DFT results

Calculations on Cu2TaZr3Hf2 (space group I4mm, No. 107) with BEEF-vdW yield an average DOS within approximately ±0.4 eV of the Fermi level of 0.944 states/eV per atom and an E_mix (ref. HfZr2Cu and HfTa2Cu, both P4/mmm) of 19.63 meV per atom. Calculations on TaNbCo4Al6 (space group I4/mmm) (+1% biaxial strain in the (100) plane) with optB86b-vdW yield an average DOS within approximately ±0.4 eV of the Fermi level of 0.539 states/eV per atom, a total energy per atom referenced to zero strain of 2.254 meV per atom and an average in-plane normal stress (+ tensile, − compressive) of 2.800 GPa. With BEEF-vdW, we obtain for W2GeSi3 (space group P4/mmm) an average DOS within approximately ±0.4 eV of the Fermi level of 0.180 states/eV per atom. With HSE, we obtain for RuMoCr (space group Imma, No. 74) an average DOS within approximately ±0.4 eV of the Fermi level of 0.563 states/eV per atom, an isotropic shear modulus μ (Hill approximation) of 121.2 GPa, an E_Hill of 318.4 GPa, a maximum zone-centre phonon frequency ω_max of the modelled cell of 402.1 cm^-1, an E_mix (ref. Cr2Ru and Mo2Ru, both Fd-3m) of 10.62 meV per atom and a Poisson's ratio νH in the Hill approximation of 0.314.